| Crystal | Space group | expt. | Theory | Enthalpy of formation [eV atom⁻¹] |
|---|---|---|---|---|
| Sr3Pd2Bi3 | Cmcm | - | r2SCAN+rVV10 | -0.9 |
| La3Pt2 | No. 148 | - | r2SCAN | -1.1 |
| NiSi2 | Fm-3m | formation enthalpy -20.7 kcal/mol (CaF2 type) | PBEsol | -0.5 |
| GaNb4S8 | F-43m | - | r2SCAN | -1.2 |
| Ag6HgBr8 | No. 225 | - | r2SCAN | -0.5 |
| NaV2O4 | No. 59 | - | r2SCAN+U | -2.4 |
| Zr2CuSi2 | No. 12 | - | r2SCAN | -0.8 |
| B2 CoGa | Pm-3m | formation enthalpy -71 kJ/mol, or -0.37 eV/atom (B2) | r2SCAN | -0.2 |
| Ba2AlSn2F11 | No. 145 | - | r2SCAN | -3.4 |
| Li2HgSnSe4 | No. 121 | - | r2SCAN+rVV10 | -0.8 |
| SrHfGeO5 | No. 15 | - | r2SCAN+rVV10 | -3.1 |
| zincblende aluminum arsenide | - | formation enthalpy -27.8 kcal/mol (298 K) | HSEsol | -0.6 |